Relaxed structures from a DFT study of Mn on Si's site at the 90° Shockley partial in Si (Fd-3m)

They can include metastable forms and reference structures, such as a clean host or a free molecule. Learned potentials proposed many of the starting structures, and made any amorphous part.

The defect in the dipole's cell (MnSi575, net moment 3 μB), relaxed in r2SCAN:
576
Lattice="18.8602 -18.9094 0.0129 21.0645 18.9094 -0.0214 0 0 15.3992" pbc="T T T"
Si 19.644 -16.15 0.015
Si 21.832 -15.35 0.017
Si 21.741 -12.993 0.012
Si 17.306 -12.194 0.01
Si 23.925 -12.164 0.013
Si 17.269 -9.829 0.009
Si 23.899 -9.823 0.011
Si 19.494 -9.048 0.011
Si 19.522 -6.687 0.013
Si 26.123 -6.703 0.007
Si 8.258 -5.885 0.005
Si 15.072 -5.89 0.004
Si 21.75 -5.901 0.013
Si 28.336 -5.942 0.029
Si 28.373 -3.6 0.038
Si 34.777 -3.605 0.001
Si 15.168 -3.525 0.004
Si 21.855 -3.541 0.016
Si 3.675 -2.761 0.018
Si 17.442 -2.752 0.008
Si 24.092 -2.755 0.013
Si 17.741 -0.403 0.016
Si 1.079 0.395 0.03
Si 19.98 0.399 0.001
Si 20.267 2.748 0.01
Si 7.342 2.789 0.001
Si 13.747 2.896 0.019
Si 22.52 3.539 0.009
Si 29.362 3.464 -0.009
Si 15.956 3.609 0.011
Si 16.017 5.945 0.013
Si 22.623 5.898 0.004
Si 18.227 6.714 0.006
Si 24.87 6.668 0.005
Si 24.896 9.037 0.001
Si 11.643 9.064 -0.002
Si 18.246 9.061 0.009
Si 13.844 9.84 0.033
Si 27.132 9.82 0.007
Si 20.455 9.85 0
Si 20.417 12.207 -0.001
Si 27.103 12.198 -0.003
Si 16.005 12.964 0.001
Si 22.628 12.992 -0.006
Si 22.531 15.352 -0.007
Si 18.084 16.141 -0.004
Si 3.345 -0.401 0.08
Si 7.629 0.426 0.071
Si 13.812 12.177 0.071
Si 30.548 -2.763 0.173
Si 13.349 0.614 0.265
Si 30.982 -0.44 0.598
Si 11.135 0.616 1.255
Si 33.222 -0.55 1.686
Si 11.718 -3.424 1.805
Si 10.581 2.868 1.761
Si 16.327 -16.141 1.934
Si 18.528 -15.344 1.94
Si 18.427 -12.987 1.935
Si 25.026 -12.961 1.924
Si 13.933 -12.217 1.927
Si 20.633 -12.2 1.936
Si 13.91 -9.836 1.922
Si 20.597 -9.844 1.934
Si 27.187 -9.82 1.912
Si 29.404 -9.094 1.933
Si 9.434 -9.044 1.934
Si 16.146 -9.046 1.936
Si 22.805 -9.049 1.937
Si 29.394 -6.774 1.944
Si 16.172 -6.674 1.94
Si 22.828 -6.701 1.938
Si 9.435 -6.639 1.925
Si 18.418 -5.901 1.939
Si 25.043 -5.926 1.935
Si 11.686 -5.823 1.866
Si 25.12 -3.579 1.943
Si 4.83 -3.539 1.946
Si 18.518 -3.538 1.943
Si 20.769 -2.751 1.936
Si 33.693 -2.842 1.935
Si 14.056 -2.699 1.909
Si 21.049 -0.4 1.918
Si 23.323 0.383 1.871
Si 37.698 0.407 1.915
Si 23.634 2.731 1.92
Si 30.568 2.688 1.859
Si 4.078 2.759 1.932
Si 16.97 2.758 1.939
Si 19.198 3.548 1.936
Si 25.936 3.468 1.915
Si 32.828 3.479 1.892
Si 6.229 3.606 1.905
Si 12.714 3.731 1.924
Si 26 5.848 1.916
Si 19.3 5.903 1.931
Si 32.767 5.865 1.9
Si 12.737 6.038 1.934
Si 28.264 6.607 1.938
Si 14.95 6.745 1.938
Si 21.526 6.695 1.928
Si 8.344 6.766 1.865
Si 28.274 9.015 1.929
Si 14.95 9.074 1.949
Si 21.556 9.056 1.926
Si 23.782 9.84 1.923
Si 17.149 9.856 1.932
Si 17.108 12.201 1.931
Si 23.754 12.206 1.922
Si 19.302 12.993 1.924
Si 25.978 13.003 1.922
Si 19.199 15.344 1.916
Si 21.388 16.143 1.915
Si 21.072 18.502 1.924
Si 31.572 -5.968 2.024
Si 27.342 -2.845 1.978
Si 7.054 -2.709 1.954
Si 27.725 -0.529 1.954
Si 14.53 -0.371 2.011
Si 4.477 0.411 2
Si 16.748 0.404 1.964
Si 31.521 -3.631 2.099
Si 6.791 -0.342 2.106
Mn 29.908 0.457 2.53
Si 11.234 -0.342 3.463
Si 34.227 0.351 3.683
Si 9.471 3.683 3.697
Si 26.088 -9.078 3.846
Si 12.778 -9.033 3.841
Si 12.791 -6.632 3.822
Si 10.657 -2.649 3.753
Si 24.298 -0.417 3.825
Si 36.546 -0.41 3.782
Si 26.537 0.312 3.79
Si 1.097 0.402 3.844
Si 33.997 2.721 3.818
Si 13.688 2.784 3.829
Si 22.533 3.534 3.844
Si 36.22 3.539 3.831
Si 22.635 5.899 3.845
Si 9.452 6.007 3.767
Si 31.619 6.624 3.837
Si 24.885 6.671 3.837
Si 24.914 9.049 3.84
Si 27.154 9.847 3.843
Si 20.408 12.195 3.847
Si 27.147 12.243 3.84
Si 22.617 12.982 3.843
Si 22.513 15.339 3.838
Si 18.089 16.152 3.835
Si 19.649 -16.148 3.865
Si 21.834 -15.345 3.868
Si 15.073 -13.003 3.852
Si 21.736 -12.995 3.862
Si 17.296 -12.21 3.859
Si 23.928 -12.199 3.859
Si 10.548 -9.877 3.854
Si 23.889 -9.857 3.859
Si 17.266 -9.846 3.857
Si 19.489 -9.061 3.859
Si 26.087 -6.752 3.862
Si 19.518 -6.701 3.859
Si 28.304 -6.057 3.874
Si 15.053 -5.869 3.863
Si 21.741 -5.91 3.861
Si 8.321 -5.807 3.858
Si 28.314 -3.754 3.897
Si 21.84 -3.555 3.859
Si 34.79 -3.589 3.87
Si 15.125 -3.491 3.871
Si 8.308 -3.391 3.851
Si 3.65 -2.77 3.861
Si 24.064 -2.769 3.861
Si 17.419 -2.741 3.869
Si 3.331 -0.409 3.868
Si 17.724 -0.391 3.925
Si 13.431 0.426 3.903
Si 19.996 0.396 3.875
Si 27.012 2.642 3.862
Si 20.278 2.748 3.856
Si 7.298 2.891 3.856
Si 29.386 3.272 3.897
Si 15.904 3.557 3.859
Si 29.389 5.739 3.857
Si 15.994 5.91 3.861
Si 18.209 6.692 3.854
Si 11.645 6.773 3.855
Si 18.235 9.043 3.852
Si 11.638 9.093 3.864
Si 13.85 9.832 3.877
Si 20.444 9.839 3.851
Si 13.827 12.159 3.906
Si 16.006 12.974 3.86
Si 30.431 -2.856 4.069
Si 7.704 0.6 4.122
Si 29.778 -0.654 4.691
Si 9.908 0.606 5.125
Si 27.602 -0.656 5.618
Si 10.449 2.85 5.629
Si 11.707 -3.435 5.738
Si 33.389 -0.434 5.717
Si 37.686 0.395 5.702
Si 8.358 6.744 5.718
Si 21.094 18.508 5.74
Si 16.304 -16.153 5.781
Si 18.512 -15.358 5.789
Si 18.416 -13 5.787
Si 25.025 -12.948 5.797
Si 13.943 -12.206 5.776
Si 20.624 -12.212 5.788
Si 20.584 -9.858 5.787
Si 13.916 -9.831 5.765
Si 27.194 -9.834 5.766
Si 9.431 -9.054 5.779
Si 22.791 -9.07 5.784
Si 29.401 -9.073 5.803
Si 16.151 -9.047 5.779
Si 29.397 -6.754 5.817
Si 9.432 -6.651 5.779
Si 16.179 -6.68 5.778
Si 22.804 -6.727 5.789
Si 25.012 -5.965 5.787
Si 18.423 -5.905 5.783
Si 11.679 -5.833 5.76
Si 4.815 -3.557 5.776
Si 25.055 -3.636 5.795
Si 18.528 -3.546 5.783
Si 27.258 -2.939 5.799
Si 20.777 -2.753 5.785
Si 33.694 -2.793 5.79
Si 7.024 -2.712 5.767
Si 14.015 -2.694 5.819
Si 21.064 -0.403 5.793
Si 4.317 0.404 5.819
Si 16.59 0.41 5.848
Si 23.304 0.395 5.773
Si 23.614 2.743 5.775
Si 4.081 2.769 5.781
Si 16.957 2.753 5.787
Si 19.194 3.54 5.778
Si 25.898 3.502 5.764
Si 32.859 3.505 5.774
Si 6.238 3.626 5.8
Si 12.662 3.584 5.756
Si 12.706 5.929 5.765
Si 19.298 5.9 5.777
Si 25.985 5.87 5.765
Si 32.788 5.877 5.764
Si 28.251 6.611 5.764
Si 14.916 6.703 5.785
Si 21.527 6.686 5.771
Si 14.933 9.045 5.799
Si 21.555 9.047 5.772
Si 28.27 9.014 5.76
Si 17.14 9.825 5.776
Si 23.782 9.827 5.766
Si 17.11 12.169 5.77
Si 23.748 12.193 5.764
Si 19.298 12.99 5.77
Si 25.97 12.987 5.763
Si 19.202 15.347 5.762
Si 21.394 16.145 5.763
Si 31.599 -6.005 5.855
Si 31.573 -3.685 5.912
Si 6.526 -0.377 5.881
Si 14.267 -0.333 5.948
Si 30.646 2.646 5.877
Si 31.208 0.344 6.219
Si 9.813 -0.374 7.31
Si 10.405 -2.683 7.595
Si 26.721 0.323 7.594
Si 34.503 0.365 7.602
Si 9.467 3.673 7.589
Si 9.444 5.995 7.644
Si 19.645 -16.151 7.714
Si 21.832 -15.351 7.717
Si 15.074 -12.996 7.707
Si 21.741 -12.994 7.713
Si 17.295 -12.203 7.712
Si 23.926 -12.165 7.714
Si 10.55 -9.868 7.707
Si 17.262 -9.837 7.71
Si 23.899 -9.824 7.712
Si 12.785 -9.052 7.691
Si 19.487 -9.054 7.712
Si 26.106 -9.044 7.691
Si 12.813 -6.667 7.671
Si 19.514 -6.693 7.714
Si 26.124 -6.706 7.709
Si 8.257 -5.887 7.702
Si 15.068 -5.895 7.704
Si 21.741 -5.906 7.714
Si 28.338 -5.942 7.736
Si 28.38 -3.599 7.747
Si 34.802 -3.631 7.689
Si 8.181 -3.513 7.694
Si 15.166 -3.528 7.705
Si 21.839 -3.547 7.718
Si 3.674 -2.761 7.715
Si 17.439 -2.754 7.708
Si 24.07 -2.761 7.716
Si 17.74 -0.404 7.716
Si 24.417 -0.416 7.663
Si 36.716 -0.41 7.661
Si 1.08 0.394 7.725
Si 19.98 0.399 7.699
Si 20.267 2.748 7.706
Si 27.022 2.681 7.669
Si 34.019 2.704 7.701
Si 7.342 2.788 7.701
Si 13.748 2.896 7.718
Si 29.334 3.42 7.721
Si 22.52 3.538 7.701
Si 36.228 3.549 7.696
Si 15.957 3.611 7.709
Si 29.365 5.815 7.701
Si 16.016 5.948 7.712
Si 22.624 5.897 7.699
Si 31.61 6.64 7.685
Si 11.649 6.736 7.687
Si 18.228 6.715 7.704
Si 24.872 6.665 7.695
Si 24.896 9.034 7.694
Si 11.645 9.057 7.698
Si 18.245 9.062 7.705
Si 13.849 9.824 7.731
Si 20.455 9.849 7.697
Si 27.135 9.808 7.691
Si 20.416 12.205 7.695
Si 27.104 12.19 7.687
Si 16.017 12.944 7.694
Si 22.627 12.991 7.691
Si 22.529 15.35 7.689
Si 18.099 16.135 7.69
Si 3.345 -0.402 7.777
Si 7.628 0.425 7.771
Si 13.825 12.155 7.767
Si 30.592 -2.856 7.868
Si 13.352 0.614 7.964
Si 31.147 -0.62 8.398
Si 11.137 0.616 8.954
Si 33.347 -0.606 9.382
Si 11.718 -3.422 9.504
Si 10.582 2.867 9.461
Si 16.331 -16.145 9.632
Si 18.531 -15.345 9.638
Si 18.428 -12.988 9.633
Si 25.027 -12.963 9.624
Si 13.9 -12.253 9.629
Si 20.634 -12.199 9.635
Si 13.894 -9.861 9.623
Si 20.599 -9.843 9.633
Si 27.188 -9.824 9.612
Si 16.133 -9.061 9.636
Si 29.406 -9.101 9.633
Si 9.431 -9.04 9.631
Si 22.806 -9.045 9.637
Si 29.399 -6.783 9.644
Si 16.165 -6.685 9.64
Si 22.831 -6.695 9.637
Si 9.434 -6.636 9.623
Si 18.41 -5.907 9.64
Si 25.046 -5.915 9.633
Si 11.686 -5.821 9.565
Si 25.133 -3.563 9.638
Si 4.828 -3.541 9.642
Si 18.512 -3.543 9.645
Si 33.744 -2.898 9.636
Si 20.761 -2.752 9.639
Si 14.056 -2.698 9.609
Si 21.036 -0.4 9.626
Si 27.598 -0.439 9.61
Si 23.302 0.389 9.585
Si 37.711 0.404 9.609
Si 23.621 2.738 9.621
Si 4.079 2.757 9.631
Si 16.972 2.76 9.639
Si 32.736 3.385 9.614
Si 19.201 3.548 9.635
Si 25.916 3.487 9.615
Si 6.229 3.604 9.604
Si 12.716 3.729 9.624
Si 32.724 5.801 9.607
Si 19.3 5.905 9.63
Si 25.991 5.863 9.617
Si 12.739 6.036 9.635
Si 28.251 6.63 9.636
Si 14.951 6.744 9.64
Si 21.528 6.694 9.626
Si 8.344 6.763 9.565
Si 28.268 9.027 9.623
Si 21.556 9.055 9.625
Si 23.783 9.838 9.62
Si 17.152 9.851 9.633
Si 17.113 12.194 9.633
Si 23.752 12.204 9.619
Si 19.306 12.989 9.624
Si 25.977 13 9.615
Si 19.205 15.34 9.616
Si 21.392 16.141 9.615
Si 21.08 18.5 9.622
Si 31.59 -6.013 9.729
Si 27.35 -2.796 9.67
Si 7.052 -2.709 9.652
Si 14.533 -0.37 9.712
Si 4.473 0.409 9.7
Si 16.752 0.405 9.666
Si 30.385 2.642 9.706
Si 14.952 9.073 9.655
Si 31.57 -3.69 9.797
Si 6.787 -0.343 9.806
Si 29.793 0.341 10.018
Si 11.235 -0.341 11.162
Si 34.273 0.346 11.38
Si 9.471 3.681 11.396
Si 15.072 -13.006 11.548
Si 26.09 -9.073 11.543
Si 12.778 -9.026 11.539
Si 12.792 -6.627 11.52
Si 8.307 -3.388 11.55
Si 10.656 -2.647 11.451
Si 24.297 -0.406 11.537
Si 36.574 -0.413 11.484
Si 1.093 0.4 11.549
Si 26.517 0.365 11.506
Si 34 2.711 11.509
Si 13.689 2.784 11.53
Si 36.221 3.538 11.524
Si 22.632 5.902 11.549
Si 9.453 6.006 11.467
Si 31.612 6.642 11.537
Si 24.881 6.676 11.543
Si 24.912 9.054 11.543
Si 27.149 9.861 11.54
Si 27.143 12.252 11.538
Si 22.617 12.981 11.545
Si 22.512 15.339 11.541
Si 18.101 16.148 11.541
Si 19.653 -16.148 11.563
Si 21.838 -15.344 11.567
Si 21.738 -12.994 11.56
Si 17.295 -12.21 11.555
Si 23.929 -12.197 11.558
Si 10.55 -9.865 11.551
Si 23.891 -9.854 11.558
Si 17.266 -9.846 11.555
Si 19.49 -9.059 11.557
Si 19.52 -6.699 11.558
Si 26.091 -6.746 11.557
Si 28.305 -6.044 11.563
Si 15.054 -5.866 11.562
Si 21.744 -5.905 11.56
Si 8.32 -5.803 11.556
Si 28.325 -3.738 11.575
Si 34.808 -3.608 11.589
Si 15.126 -3.489 11.571
Si 21.845 -3.55 11.558
Si 3.65 -2.773 11.562
Si 24.071 -2.761 11.557
Si 17.419 -2.739 11.571
Si 3.328 -0.411 11.571
Si 17.726 -0.39 11.63
Si 13.432 0.427 11.603
Si 20 0.398 11.587
Si 20.278 2.75 11.56
Si 26.991 2.695 11.574
Si 7.298 2.89 11.556
Si 29.324 3.437 11.642
Si 22.532 3.537 11.552
Si 15.906 3.558 11.56
Si 29.359 5.832 11.589
Si 15.995 5.91 11.564
Si 18.211 6.693 11.556
Si 11.646 6.771 11.556
Si 18.236 9.044 11.556
Si 11.64 9.09 11.565
Si 13.853 9.827 11.588
Si 20.446 9.838 11.552
Si 13.833 12.153 11.626
Si 20.408 12.195 11.55
Si 16.014 12.961 11.57
Si 30.457 -2.87 11.727
Si 7.703 0.599 11.822
Si 29.895 -0.619 12.211
Si 9.907 0.606 12.824
Si 27.703 -0.621 13.252
Si 10.448 2.85 13.329
Si 11.708 -3.431 13.437
Si 33.421 -0.415 13.406
Si 37.678 0.395 13.418
Si 8.359 6.747 13.416
Si 21.089 18.508 13.45
Si 16.313 -16.15 13.472
Si 18.519 -15.355 13.484
Si 18.42 -12.996 13.483
Si 25.026 -12.947 13.496
Si 13.952 -12.195 13.471
Si 20.628 -12.207 13.486
Si 20.59 -9.852 13.485
Si 13.921 -9.821 13.462
Si 27.196 -9.83 13.464
Si 22.797 -9.061 13.481
Si 29.402 -9.067 13.499
Si 9.431 -9.041 13.476
Si 16.156 -9.041 13.477
Si 16.183 -6.675 13.476
Si 22.815 -6.715 13.485
Si 29.396 -6.745 13.509
Si 9.433 -6.641 13.478
Si 18.427 -5.901 13.482
Si 25.025 -5.947 13.481
Si 11.68 -5.827 13.458
Si 4.815 -3.556 13.478
Si 25.083 -3.612 13.485
Si 18.533 -3.543 13.483
Si 27.291 -2.903 13.478
Si 33.687 -2.78 13.487
Si 7.024 -2.711 13.468
Si 14.016 -2.692 13.518
Si 20.784 -2.749 13.486
Si 21.08 -0.401 13.505
Si 4.315 0.404 13.52
Si 16.588 0.411 13.55
Si 23.33 0.397 13.496
Si 23.616 2.748 13.487
Si 30.649 2.705 13.529
Si 4.081 2.769 13.48
Si 16.958 2.753 13.488
Si 19.194 3.542 13.481
Si 25.895 3.512 13.491
Si 32.873 3.528 13.457
Si 6.238 3.627 13.5
Si 12.661 3.584 13.457
Si 12.706 5.93 13.466
Si 19.298 5.901 13.48
Si 25.982 5.883 13.478
Si 32.796 5.898 13.454
Si 14.916 6.702 13.489
Si 21.527 6.687 13.475
Si 28.231 6.676 13.482
Si 14.934 9.044 13.508
Si 21.556 9.048 13.474
Si 28.259 9.057 13.471
Si 17.141 9.826 13.483
Si 23.783 9.829 13.47
Si 17.111 12.17 13.485
Si 23.749 12.195 13.467
Si 19.299 12.991 13.475
Si 25.97 12.988 13.466
Si 19.203 15.349 13.472
Si 21.394 16.145 13.469
Si 31.59 -5.972 13.56
Si 31.551 -3.639 13.626
Si 6.525 -0.376 13.582
Si 14.266 -0.331 13.649
Si 31.241 0.401 13.798
Si 9.813 -0.374 15.01
Si 10.406 -2.682 15.295
Si 26.855 0.298 15.311
Si 34.465 0.386 15.33
Si 9.467 3.675 15.288
Si 9.444 5.998 15.344
Si 15.087 -12.981 15.401
Si 10.555 -9.851 15.402
Si 12.792 -9.042 15.389
Si 26.106 -9.042 15.389
Si 12.816 -6.659 15.369
Si 8.182 -3.512 15.395
Si 24.493 -0.417 15.369
Si 36.685 -0.406 15.378
Si 27.062 2.671 15.376
Si 34.047 2.738 15.378
Si 36.252 3.564 15.383
Si 29.375 5.852 15.383
Si 11.648 6.741 15.386
Si 31.624 6.662 15.377
